DFT results

r²SCAN run on LaTa2Ge2 in I4/mmm finished: density of states at the Fermi energy including spin-orbit interaction = 0.33 per eV per atom
r²SCAN run on triclinic Ni2Pt in P1, no. 1 finished: density of states at the Fermi energy including spin-orbit interaction = 0.91 per eV per atom, E_coh (SOC) = 4.84 eV per atom
r²SCAN run on tetragonal TiCr2Pt9 in P4/mmm, no. 123 finished: density of states at the Fermi energy including spin-orbit interaction = 0.96 per eV per atom, E_coh (SOC) = 5.36 eV per atom
r²SCAN run on orthorhombic Ta3GaC in Cmcm, no. 63 finished: density of states at the Fermi energy including spin-orbit interaction = 0.34 per eV per atom